DFT results

Calculations on Ba₂AuP₂ in C2/m with r2SCAN+rVV10 yield an avg. Bader charge (Ba) of 1.31 e, an avg. Bader charge (Au) of -0.55 e and an avg. Bader charge (P) of -1.03 e.
With r2SCAN, we obtain for Hf₄AlGe₇ in I-4m2 a partial DOS of Hf 5d states at EF per eV and Hf atom of 0.33, a partial DOS of Al 3p states at EF per eV and Al atom of 0.099, a partial DOS of Ge 4s states at EF per eV and Ge atom of 0.016 and a partial DOS of Ge 4p states at EF per eV and Ge atom of 0.11.
With r2SCAN, we obtain for In4Sn5Bi in P4/mmm an interband imaginary permittivity ε″ at 3 eV of 8.3 and an interband imaginary permittivity ε″ at 5 eV of 1.4.
Calculations on TlMg₂In₂Cl₇ in C2/m with r2SCAN+rVV10 shifted to the HSE06 gap yield a long-wavelength index of refraction of 1.97, an optical dielectric constant of 3.90, a refractive index at 589 nm of 2.04, a long-wavelength birefringence of 0.016, a refractive-index anisotropy at 589 nm of 0.018 and an Abbe no. of 20.
Calculations on BaAg₃Sn in I4mm with r2SCAN yield a plasma frequency of 3.35 eV, an rms Fermi velocity ⟨v_F²⟩^(1/2) of 5.55 ×10⁵ m/s, a ρλ of 27.2 ×10⁻¹⁶ Ω m², an ωp,min of 3.23 eV, a highest plasma frequency ωp in any direction of 3.56 eV and a product of resistivity and electron mean free path along the most favourable axis of 24.5 ×10⁻¹⁶ Ω m².
Calculations on Ca₃Au₃Si in C2/m with r2SCAN yield a density of states at the Fermi level with spin-orbit coupling of 0.46 per eV per atom.
Calculations on TcIr in P-6m2 with r2SCAN yield an interband imaginary permittivity ε″ at 0.5 eV of 22, an interband imaginary permittivity ε″ at 0.75 eV of 33, an interband imaginary permittivity ε″ at 1 eV of 34, an interband imaginary permittivity ε″ at 1.25 eV of 20, an interband imaginary permittivity ε″ at 1.5 eV of 32 and an interband imaginary permittivity ε″ at 2 eV of 58.
Calculations on Y₅MgRh₆ in Immm with r2SCAN yield a 450 nm reflectance of 32 %, a 550 nm reflectance of 47 %, a 633 nm reflectance of 56 % and a 650 nm reflectance of 57 %.